DFT results

[GGA-PBEsol] Re-Rh compound ReRh2 (Immm, orthorhombic): electrical resistivity at 300 K = 13.3 uOhm cm
[r2SCAN meta-GGA] tantalum iridium silicide TaIrSi (F-43m, cubic): ΔEf = -0.84 eV atom⁻¹